* bare β-Si3N4(0001), Hf atom (in C9H24HfN3; bonded to 3 N, H and 2 C, and to N of the surface) of the adsorbed product of the step Hf(NEtMe)4 → Hf(NEtMe)3* + NEtMe*, coverage 0.67 per nm²: r²SCAN ΔSCF on r²SCAN+rVV10 geometries (remark: not checked against measurements; the surface is metastable, as it has a lower form; the product may have lower forms; less sure for a transition metal in a compound) initial-state part of the Hf 4f7/2 shift (relative to Hf bonded to 4 N in gaseous Hf(NEtMe)4) 3.72 eV
* Cu (Fm-3m), cleavage along a (111) plane doped with Be at Cu sites, Be coverage 4.52 atoms nm⁻² or 1 per 4 primitive 1×1 cells, no net cell charge, cleavage through a 2.06 Å interlayer gap: r²SCAN+rVV10 on r²SCAN geometries (remark: the same calculation in r2SCAN missed its lab check) E_seg per Be atom (bulk → relaxed cleavage surface, negative values weaken cohesion) 0.06 eV, change in relaxed work of separation ΔW_sep/W_sep,0 relative to the pure crystal 1.1 %
* Re_W in free-standing monolayer 2H-WSe₂ under 4% biaxial tensile strain: r²SCAN+rVV10 (remark: depends on the cell's size; such values missed their lab check) trap level Et − Ev (+/0) 0.61 eV, trap depth Ec − Et (+/0) 0.51 eV, position of the +1/0 defect transition level relative to E_vac -4.79 eV, trap level Et − Ev (0/−) 1.32 eV, trap depth Ec − Et (0/−) -0.21 eV, position of the 0/-1 defect transition level relative to E_vac -4.08 eV
* parallel bilayer of GaS on H-MoTe2 in AbA CaaC stacking, stacking sequence read from the bottom up, capital letters denote anions, lattice-matched by strain: HSE06 on r²SCAN+rVV10 geometries (remark: not checked against measurements) calculated VBM–CBM gap 1.4 eV